Relaxed structures from a DFT study of the gas-phase protolysis TaCl4F + HF → TaCl3F2 + HCl

They can include metastable forms and fragments. Learned potentials proposed many of the starting structures.

The reactants' complex (4 Cl, 2 F, 1 H and 1 Ta atoms, singlet), relaxed in ωB97X-D3(BJ):
8
pbc="F F F"
Ta 0.562 -0.001 0.077
Cl 0.958 2.025 -0.913
Cl -0.749 -1.853 0.734
Cl -0.119 1.056 2.013
Cl 2.608 -0.653 0.713
F 0.532 -0.777 -1.623
F -1.681 0.495 -0.649
H -2.111 -0.293 -0.352
